DFT results

- alpha-cristobalite-like carbon dioxide (P41212), (100) face, 10.2 Å thin film: r2SCAN ionization potential 9.74 eV
- diamond-cubic germanium (Fd-3m), (111) face, H-passivated thin film, t = 16.6 Å: LDA ionization potential 3.90 eV